Computed values

| compound | space group | case | functional | valence band maximum below the vacuum level [eV] | experiment |
|---|---|---|---|---|---|
| zinc-blende GaAs | F-43m | (110) surface, 4.1 Å film | GGA-PBEsol | 5.2 | ionisation energy = 5.47 eV (single crystal, (110) face, cleaved surface, photoelectric yield spectra) |